Computed values

DD-PBE0 on HSE06 geometries gives O(i) in monoclinic hafnia (charge -1, spin 1/2, about C1 symmetry, nucleus: Hf with 8 O at 2.06 to 2.31 Å, 2.1 Å from the atom with the most spin) (remark: this charge is never the stable one; the isotropic part lacks core polarization) an isotropic ¹⁷⁷Hf hyperfine coupling a of -25.9 MHz and an axial ¹⁷⁷Hf hyperfine coupling b (A∥ = a + 2b) of -0.58 MHz.